Calculated properties

an extra Ru atom in hydrogenated amorphous silicon carbonitride (SiCN:H) with 21% H, charge +3, Fermi level at mid-gap, mean over cells' lowest sites
functional: r2SCAN
remark: not checked against measurements; the glass is a bond-switching model; charge or spin leaves the guest in some cells; the guest binds to a flaw of the glass in some cells; the glass settled further in some cells
heat of solution relative to bulk Ru: 5.74 eV
solution energy relative to a free Ru atom: -0.54 eV

elementary step SiHCl$_{3}$* → SiHCl$_{2}$* + Cl* on CoSi(100) (Co/Si termination, CH$_{2}$CHCH$_{2}$ precoverage 3.4 nm⁻²), 1.17 nm² cell
functional: harmonic transition-state theory on RPBE//rev-vdW-DF2
remark: the barrier may be too high, as the path starts above the reactants' lowest state; the layer rearranges into a higher form than its reference, and a lower one may exist; the barrier may be too low, as DFT didn't follow the whole path
decadic logarithm of the reactive sticking coefficient at 300 °C in the absence of blocking by the layer: -21.2

amorphous phase of In-Ga-Zn-O with 1:4:1 cation stoichiometry, O atom (bonded to 3 Ga at 1.82 to 1.98 Å), defect-free, quenched sample 3
functional: HSE06 on r2SCAN geometries
remark: such values missed their lab check; a learned potential made the glass
C_Q (e²qQ/h) of ¹⁷O: 5.16 MHz

rutile SnO2 (P42/mnm), Ir on Sn's site, charge +2, spin 1/2, about D2h symmetry, nucleus: O with 1 Ir at 1.87 Å and 2 Sn at 2.24 Å, 1.87 Å from the atom with the most spin, mean of 2 alike
functional: r2SCAN on HSE06 geometries
remark: in a test radical the isotropic part was over 25% off the all-electron value
¹⁷O Fermi contact term: 1.65 MHz
anisotropic part b of the ¹⁷O hyperfine interaction (A∥ = a$_{iso}$ + 2b): 12.1 MHz

interfacial Sn in the Ir(111)/Ta-TaN(0001) coincidence interface (Ta-terminated TaN, WC structure type), one solute atom per 1.02 nm², matched at 16:13 surface cells, rotated by 13.9°, TaN strained by 2.7% and 2.7%
functional: r2SCAN
remark: this method missed its lab check; an idealized interface, with no sites tried inside the TaN; the host has moments that may be an artifact; the conductor would break within itself first
Rice-Wang change in work of separation per solute atom, solute on the TaN fracture surface (negative if embrittling): -1.46 eV
change in work of separation per unit area, solute on the TaN fracture surface: -0.23 J/m2

gas-phase dissociative ionization e⁻ + Sc(NH2)(OiPr)2 → Sc(NH2)(OiPr)⁺ + OiPr + 2 e⁻
functional: PBE0-D3(BJ)//ωB97X-D3(BJ)
remark: not checked against measurements
thermodynamic energy threshold E$_{thr}$ at 0 K: 10.48 eV

SWSe/SeWS bilayer of Janus WSSe in the AbA BcB configuration, at -2% biaxial strain, sites lettered from the bottom, anions in capitals
functional: rev-vdW-DF2 with spin-orbit coupling
remark: not checked against measurements
VBM at K relative to the vacuum level above: -5.743 eV
VBM weight on layer 1 from the bottom: 1 %
VBM weight on layer 2 from the bottom: 99 %
conduction band minimum at 0.56 of the way along Γ–K relative to the top vacuum level: -4.601 eV
contribution of layer 1 from the bottom to the conduction band minimum: 56 %
contribution of layer 2 from the bottom to the conduction band minimum: 44 %

amorphous HfO2 with 6.7 OH per nm², then modified (added HCl: 6.7 per nm²), recoil ejection of H3O from the surface, kick along the outward normal to the group H3O as a whole, which has no covalent bonds to the surface and whose O lies 0.41 Å below the highest atom, 1.19 nm² cell at 0 K, one trajectory after a recoil of 3.361 eV, the departing fragment being the kicked atoms with any ligands that hung on them, less any that have broken away
functional: r2SCAN molecular dynamics
remark: may be off, as the trajectory didn't conserve energy well; a learned potential made the glass
rise of the departing fragment at 102.64 fs: 3.51 Å
rise of the departing fragment at 126.38 fs: 4.01 Å